reactant adduct in the vapor-phase ligand-exchange step MoO2Br2 + In(CH3)3 → MoO2(CH3)Br + In(CH3)2Br, multiplicity = 1 by PW6B95-D3(BJ)//ωB97X-D3(BJ) (remark: not checked against measurements) -> ΔH(298 K) relative to separated reactants -27.5 kJ mol⁻¹
C adatom with one dangling bond and three Si back-bonds, positioned over a second-layer C, near the 4H-SiC/SiO2 interface on the polar faces, 0.5 Å into the amorphous SiO2 from interface 1, the Si face, (0001), of 4H-SiC against SiO2, total charge 0, reaction: C• + HF → C-F + H by RPBE (remark: one path at one site in one model; a route with other bond changes is lower; the released atom ends up bonded, not free; an end point may not be fully relaxed; more than one step, with one saddle converged; not checked against measurements) -> energy at the top of the minimum-energy path relative to the unreacted neutral dangling bond and isolated HF 1.77 eV
loss of one H atom from adsorbed CH3C(CH2)N to the surface, forming CH2C(CH2)N* and H*, on Al-terminated NiAl(100) by r2SCAN+rVV10//rev-vdW-DF2 (remark: not checked against measurements) -> reaction energy at infinite separation of the adsorbed species -1.03 eV
InGaZnO4 [P2/m], Li_Zn–F_i center, cation-ordered structure, total magnetic moment 3 μB for q = +1 and 2 μB for q = 0, metastable configuration at q = 0 by DD-r2SCAN (remark: the same atoms are lower as another defect) -> ΔQ (+1/0) 3.67 amu^½ Å, maximum displacement of any atom between the q = +1 and q = 0 geometries 0.26 Å
4H-SiC, pair made of magnesium replacing silicon and vanadium replacing silicon, 4H polytype, charge +1, Cs symmetry, local vibrational mode: the 2nd highest of 4, mostly of atoms other than the defect's Mg, in a phonon gap by HSE06 at r2SCAN's lattice (remark: its lab check passed, but had no case like this) -> mode frequency (harmonic) 660 cm⁻¹
gaseous GaCl2(Me-amd), name: dichloro(N,N'-dimethylacetamidinato)gallium by binary-encounter-Bethe (BEB) theory on G0W0 levels//ωB97X-D3(BJ) (remark: this method missed its lab check) -> maximum total electron ionization cross section σ_max 24.3 Å²
SiHCl3* → SiCl3* + H* on the Si-terminated tetragonal WSi2(112) surface with 9.6 CO/nm² preadsorbed, slab area 1.24 × 10⁻¹⁴ cm² per cell by r2SCAN+rVV10//rev-vdW-DF2 (remark: the same calculation in rev-vdW-DF2 missed its lab check on clean surfaces' barriers; the surface itself rearranges; the layer rearranges into a lower form than its reference; the layer has a lower arrangement that the search missed; the barrier may be far too high, as the path may not begin at the reactant's lowest pose; the saddle has no imaginary mode on a rigid slab; a structure isn't fully relaxed; counts from the reactant's rearranged layer; the top may be too high, as its layer is in a higher form than the reactant's; the search may have missed a lower arrangement of the layer; may include a further rebuilding of the surface; the layer is metastable; the saddle is mainly another motion than the bond's breaking) -> ETS − EIS, with the adsorbed reactant as initial state 1.68 eV
diffusion of the interstitial C along the coincidence interface of C54 TiSi2(001) with Si-terminated 3C-SiC(111), SiC strained 1.6% and 1% to fit a 3:7 ratio of surface cells at 10.7° rotation, in the setting with a shortest and c longest by r2SCAN (remark: this method missed its lab check; an idealized interface) -> ΔE_seg (reference: same defect in bulk TiSi2, negative = segregation favored) -1.90 eV
pristine (111) facet of Ag, ordered monolayer of the phosphonic acid C8H19O3P (R-PO(OH)2 → RPO3* + H2, R = octyl), 3.47 molecules/nm², 1 per cell by optB88-vdW on rev-vdW-DF2 geometries (remark: this kind of calculation missed its lab check; such changes were mostly too negative; noisy by about 0.05 eV) -> work function shift relative to the uncoated surface 0.21 eV
bare Si(001)-2×1, band of the bend of SiH bonded to three Si (2 modes per cell) at the reacting site after the step GeH4(g) → GeH3* + H* (at neighbouring atoms of two dimers in one row (bare Si and bare Ge)), computational cell 2.4 nm² in area by r2SCAN+rVV10 (remark: not checked against measurements; the product may have lower forms) -> surface-normal component of the infrared intensity per cell 0.1 km/mol
rutile TiO2 with 1 Ti replaced by In and 1 by Sb in a supercell of 16 formula units, stress-free P1 structure, lowest-energy arrangement identified by r2SCAN+rVV10 (remark: not checked against measurements; the rutile cell can't hold a distortion that may lower it) -> average distance from Ti to its bonded neighbors 1.955 Å, minimum Ti bond distance d_min 1.872 Å, effective CN of Ti atoms 5.9, maximum displacement of titanium atoms from their ideal sites 0.11 Å, average distance from Sb to its bonded neighbors 1.971 Å, minimum Sb bond distance d_min 1.961 Å
amorphous Ga-Zn mixed oxide with a molar Ga-to-Zn ratio of 1:1, Ga atom (bonded to 4 O; 4.00 Å from the defect) at an O vacancy with one H 2.8 Å away (charge -1; as H on metal; the missing O was bonded to 2 Ga and 1 Zn; the metals nearest to the vacant site are Ga at 1.5 Å, Zn at 1.9 Å, Ga at 2.1 Å, Zn at 3.3 Å and Ga at 3.4 Å) by r2SCAN (remark: such values missed their lab check; a learned potential made the glass; metals trap two of the electrons) -> quadrupole interaction constant C_Q of the ⁷¹Ga nucleus -10.1 MHz, quadrupolar asymmetry 0.51
N3≡Ga• dangling bond near the SiO2/GaN(1-100) interface, 0.7 Å into the GaN from interface 1, total charge +1, reaction: Ga-H + H on an anion → bare Ga + H2 by HSE06 + transition-state theory with a kT/h prefactor (remark: one path at one site in one model; the H2 is bound to the site; not checked against measurements) -> log10(kf/s⁻¹) with zero-point energy correction at 125 °C 10.5, log10(kf/s⁻¹) with zero-point energy correction at 400 °C 11.7
Mo [Im-3m], W-O pair (W on Mo's site and interstitial O), 108-site supercell, 2.05 Å apart, sharing 2 host neighbours, O beside 3 Mo by r2SCAN -> change in total relaxation volume on association of the two defects 0.5 Å³, largest shift in position of any host atom 0.33 Å, W Bader charge 0.13 e, minimum W-Mo distance 2.69 Å, off-center displacement of W 0.07 Å, O Bader charge -1.26 e
O interstitial at the Al3Sc(111)/wurtzite AlN(000-1) CSL interface with N-terminated AlN, solute coverage 1 atom per 1.16 nm², 4:13 coincidence cell, 13.9° rotation, AlN strained 3.2% and 3.2% by r2SCAN (remark: not checked against measurements; an idealized interface, with no sites tried inside the AlN) -> most negative segregation energy from an interstitial site in bulk Al3Sc (negative if segregation is favoured) -1.88 eV
otherwise H-terminated Ge(001)-(2×1), reaction SiH3Cl(g) → SiH3* + Cl* (dissociative adsorption; SiH3 goes to the Ge atom and Cl to the Sn atom) at neighbouring atoms of two dimers in one row (bare Ge and bare Sn), slab model with a 2.56 nm² lateral cell by r2SCAN+rVV10 (remark: this method missed its lab check on barriers) -> Ea (relative to the adsorbed state) 0.50 eV, saddle-point energy relative to the separated reactants 0.03 eV, ΔE‡_rev 1.70 eV, overall barrier height, largest energy difference between any state and a later, higher one 0.50 eV
reactant complex of the gas-phase ligand exchange PtH(CH3)2Cp + AlH3 → PtH2(CH3)Cp + AlH2(CH3), multiplicity = 1 by ωB97M-V//ωB97X-D3(BJ) (remark: not checked against measurements) -> ΔH(298 K) relative to separated reactants -52.2 kJ mol⁻¹
glassy As2Se3, reaction As-As + HCl → As-Cl + H-As of one molecule with one As-As bond, typical homopolar bond of 2.52 Å, target As with 2 Se and 1 As neighbours, departing As with 2 Se and 1 As making 93° and 106° with the bond by rev-vdW-DF2 on r2SCAN+rVV10 geometries (remark: barely checked against measurements; a learned potential made the glass; other bonds change too; probably about 0.2 eV too low, to judge by coupled cluster on molecules; the highest of 4 saddles) -> energy of the activated complex relative to the free gas and the bare glass 1.12 eV, activation barrier ΔE‡ referenced to the molecule's most stable precursor state at the bond 1.45 eV
monoclinic HfO2 [P21/c], Si_Hf–Ti_Hf center, charge -1, spin 1/2, about C1 symmetry, nucleus: O with 1 Ti at 2.12 Å and 3 Hf at 2.13 to 2.21 Å, 2.12 Å from the atom with the most spin by HSE06 -> ¹⁷O HFC principal value Aii (lowest in magnitude) -1.96 MHz, oxygen-17 hyperfine interaction tensor eigenvalue with the middle absolute value 4.56 MHz, ¹⁷O HFC principal value Aii (greatest in magnitude) 5.26 MHz, core-polarization contribution to the ¹⁷O isotropic hyperfine coupling constant 0.49 MHz
wurtzite AlN [P63mc], Ca_Al–Hf_Al center, charge +1, spin 1/2, about C1 symmetry, nucleus: Ca with 5 N at 2.16 to 2.76 Å, part of the defect, 2.19 Å from the atom with the most spin by PBEsol on HSE06 geometries (remark: the sign means little, as η is near 1) -> ⁴³Ca quadrupolar coupling constant CQ 2.75 MHz
Ru(EtCp)2 adsorbed on bare hexagonal La2O3(0001), molecular adsorbate, areal density 0.83 nm⁻² by r2SCAN+rVV10 -> surface distortion energy 0.02 eV, adsorbate preparation energy 0.05 eV, interaction energy of the deformed adsorbate and surface -1.01 eV, Ec^nl contribution to E_ads -0.70 eV
a-InGaZnO (In:Ga:Zn = 3:1:1), In atom (bonded to 6 O; 2.77 Å from the defect) at interstitial H (charge +1; as a hydroxyl; nearest metals In at 2.6 Å, Ga at 2.7 Å, In at 2.7 Å, In at 2.8 Å and In at 2.8 Å) by r2SCAN (remark: not checked against measurements; a learned potential made the glass; without the cell's charged background, about 0.2 eV higher per unit of positive charge; with the core hole its sign may differ) -> initial-state In 1s core-level binding energy shift relative to the In average in the defect-free film 0.52 eV, initial-state contribution to the In 1s binding energy shift, referenced to the same atom with no defect present 0.14 eV
hydroxylated (101) surface of α-cristobalite SiO2, 4.9 OH nm⁻², all single silanols, reaction O-VO(OiPr)2* → O-VO(OH)(OiPr)* + MeCH=CH2 (alkene elimination; following O-H* + VO(OiPr)3 → O-VO(OiPr)2* + iPrOH; the grafted V is bonded to one O of the surface), slab model with a 1.63 nm² lateral cell by r2SCAN+rVV10 (remark: not checked against measurements) -> activation energy Ea 1.81 eV, energy barrier of the reverse surface reaction, from adsorbed products 1.04 eV
gas-phase reaction Si(CH3)4 + HBr → SiBr(CH3)3 + CH4 by transition-state theory with Eckart tunneling on CCSD(T)//ωB97X-D3(BJ) (remark: the same calculation in ωB97M-V missed its lab check on rates; its basis overbinds saddles with such heavy atoms, so the barrier is probably too low) -> log₁₀ of the second-order rate constant (cm³ molecule⁻¹ s⁻¹) in the infinite-pressure limit at 100 °C -33.8, log₁₀ of the second-order rate constant (cm³ molecule⁻¹ s⁻¹) in the infinite-pressure limit at 200 °C -29.3, log₁₀ of the second-order rate constant (cm³ molecule⁻¹ s⁻¹) in the infinite-pressure limit at 300 °C -26.4, log₁₀ of the second-order rate constant (cm³ molecule⁻¹ s⁻¹) in the infinite-pressure limit at 400 °C -24.3